First-principles data

| crystal | space group | system | theory | remark | result |
|---|---|---|---|---|---|
| In$_4$PdPt$_2$(10-11) slab | R-3m, #166 | 3.6 Å film | PBEsol | doubtful: the k-mesh, or the interpolation on it, may be too coarse | average DOS within approximately ±0.2 eV of the Fermi level 0.448 states/eV per atom |
| InZr$_4$GeN$_2$(11-20) slab | P-6m2, #187 | 8.1 Å film | r2SCAN | - | average DOS within approximately ±0.2 eV of the Fermi level 0.512 states/eV per atom |
| AlHf$_2$C MAX phase | P6$_3$/mmc, #194 | - | HSE06 | - | average DOS within approximately ±0.2 eV of the Fermi level 0.238 states/eV per atom |
| Pt$_2$YGe$_2$ | P4/nmm, #129 | - | r2SCAN | - | average DOS within approximately ±0.2 eV of the Fermi level 0.492 states/eV per atom |
| Ti$_6$BP$_2$ | P-62m, #189 | - | r2SCAN | - | average DOS within approximately ±0.2 eV of the Fermi level 0.329 states/eV per atom |
| ZrPtGe | Pnma | (001) surface, 11.5 Å film | r²SCAN+SOC | - | average DOS within approximately ±0.2 eV of the Fermi level 0.452 states/eV per atom |
| VO2 | I4/m | (100) surface, 10.0 Å film | SOGGA | - | average DOS within approximately ±0.2 eV of the Fermi level 0.421 states/eV per atom; DOS spin polarization near E$_F$ 98.81 %; maximum local spin moment 1.208 μ_B |
| In$_5$Ti$_2$ | - | slab model of the (100) surface, about 10 Å thick, with Ga for the outermost In | PBEsol | - | average DOS within approximately ±0.2 eV of the Fermi level 0.873 states/eV per atom; DOS spin polarization near E$_F$ 3.44 %; maximum local spin moment 0.680 μ_B |
| MgCo2B2 | I4/mmm | (100) surface, 3.4 Å film | r2SCAN | - | average DOS within approximately ±0.2 eV of the Fermi level 0.650 states/eV per atom |
| ScY$_4$Sb$_5$ | - | slab model of the (100) surface, about 14 Å thick ({310} on the underlying cubic axes), with Dy for the outermost Y | PBEsol | - | average DOS within approximately ±0.2 eV of the Fermi level 0.648 states/eV per atom; DOS spin polarization near E$_F$ -70.36 %; maximum local spin moment 4.628 μ_B |
| AuY(100) slab | Cmcm, #63 | 7.4 Å film | r2SCAN | - | average DOS within approximately ±0.2 eV of the Fermi level 0.939 states/eV per atom |
| Ba2CaBiO6 | R-3 | (11-20) surface, 9.2 Å film | r²SCAN+D3(BJ) | - | average DOS within approximately ±0.2 eV of the Fermi level 1.046 states/eV per atom |